Calculated properties

Calculations on B₂AsP [#122] with the RPA on formation and cohesion (on r²SCAN's orbitals) (remark: from grey As) yield a formation energy by the RPA of -0.33 eV per atom.
With the RPA on formation and cohesion (on r²SCAN's orbitals), we obtain for Al4Si3 [R-3m] a formation energy by the RPA of 0.16 eV per atom and a cohesive energy by the RPA of 3.59 eV per atom.
Calculations on CuAsF₆ (copper(I) hexafluoroarsenate) [#148] with the RPA on formation and cohesion (on r²SCAN's orbitals) (remark: from grey As) yield a formation energy by the RPA of -1.95 eV per atom.
Calculations on B₃AsO₆ [#146] with the RPA on formation and cohesion (on r²SCAN's orbitals) yield a formation energy by the RPA of -2.26 eV per atom and a cohesive energy by the RPA of 5.69 eV per atom.
With the RPA on formation and cohesion (on r²SCAN's orbitals), we obtain for B₄O₅S [#5] a formation energy by the RPA of -2.18 eV per atom and a cohesive energy by the RPA of 5.91 eV per atom.
With the RPA on formation and cohesion (on r²SCAN's orbitals), we obtain for W₄TiSiB₂ [#140] (remark: from hcp Ti) a formation energy by the RPA of -0.45 eV per atom.
With the RPA on formation and cohesion (on r²SCAN's orbitals), we obtain for tetragonal BaC2 [I4/mmm] a formation energy by the RPA of -0.19 eV per atom and a cohesive energy by the RPA of 5.53 eV per atom. Measurements on BaC2 (I4/mmm) find a formation enthalpy of -18 kcal/mol (298 K).
Calculations on BeSr₂Si₂O₇ [#113] with the RPA on formation and cohesion (on r²SCAN's orbitals) yield a formation energy by the RPA of -3.27 eV per atom and a cohesive energy by the RPA of 5.97 eV per atom.
With the RPA on formation and cohesion (on r²SCAN's orbitals), we obtain for AsF₅ (arsenic pentafluoride) [#194] a formation energy by the RPA of -2.19 eV per atom and a cohesive energy by the RPA of 3.26 eV per atom.
Calculations on PdY₂As₂ [#194] with the RPA on formation and cohesion (on r²SCAN's orbitals) (remark: from grey As) yield a formation energy by the RPA of -1.46 eV per atom.
With the RPA on formation and cohesion (on r²SCAN's orbitals), we obtain for Al₂CaSiC₃ [#62] a formation energy by the RPA of -0.24 eV per atom and a cohesive energy by the RPA of 5.07 eV per atom.
Calculations on Sc₃CaO₅ [#63] with the RPA on formation and cohesion (on r²SCAN's orbitals) yield a formation energy by the RPA of -3.54 eV per atom and a cohesive energy by the RPA of 6.39 eV per atom.
With the RPA on formation and cohesion (on r²SCAN's orbitals), we obtain for cubic lithium sulphide a formation energy by the RPA of -1.55 eV per atom and a cohesive energy by the RPA of 3.41 eV per atom. In experiments on it, the formation enthalpy is -441 kJ/mol, or -1.52 eV/atom (298 K) and the cohesive energy is 3.59 eV per atom (heats of formation).
With the RPA on formation and cohesion (on r²SCAN's orbitals), we obtain for ScRbS₂ [#166] a formation energy by the RPA of -2.01 eV per atom.
Calculations on AuCuGe [#62] with the RPA on formation and cohesion (on r²SCAN's orbitals) yield a formation energy by the RPA of 0.05 eV per atom and a cohesive energy by the RPA of 3.42 eV per atom.
Calculations on C3H [R-3m] with the RPA on formation and cohesion (on r²SCAN's orbitals) yield a formation energy by the RPA of -0.07 eV per atom and a cohesive energy by the RPA of 5.97 eV per atom.
Calculations on BP3O6N2 [C2] with the RPA on formation and cohesion (on r²SCAN's orbitals) yield a formation energy by the RPA of -1.79 eV per atom and a cohesive energy by the RPA of 5.11 eV per atom.
With the RPA on formation and cohesion (on r²SCAN's orbitals), we obtain for rock-salt magnesia a formation energy by the RPA of -3.07 eV per atom and a cohesive energy by the RPA of 4.98 eV per atom. As measured, it has a formation enthalpy of -143.9 kcal/mol (rock salt) and a cohesive energy of 991 kJ/mol (0 K, from formation enthalpies).
With the RPA on formation and cohesion (on r²SCAN's orbitals), we obtain for CoMoB [#62] (remark: from ferromagnetic hcp Co) a formation energy by the RPA of -0.40 eV per atom.
Calculations on La2ScAlO6 [P21/c] with the RPA on formation and cohesion (on r²SCAN's orbitals) yield a formation energy by the RPA of -3.71 eV per atom.
With the RPA on formation and cohesion (on r²SCAN's orbitals), we obtain for ReN [Pm-3m] a formation energy by the RPA of 0.09 eV per atom and a cohesive energy by the RPA of 6.23 eV per atom.
With the RPA on formation and cohesion (on r²SCAN's orbitals), we obtain for half-Heusler IrTiAs [#216] (remark: from hcp Ti and grey As) a formation energy by the RPA of -0.85 eV per atom.
Calculations on Rh₃La₅Se₂ [#65] with the RPA on formation and cohesion (on r²SCAN's orbitals) yield a formation energy by the RPA of -1.12 eV per atom.
With the RPA on formation and cohesion (on r²SCAN's orbitals), we obtain for CoYSi₂ [#166] (remark: from ferromagnetic hcp Co) a formation energy by the RPA of -0.71 eV per atom.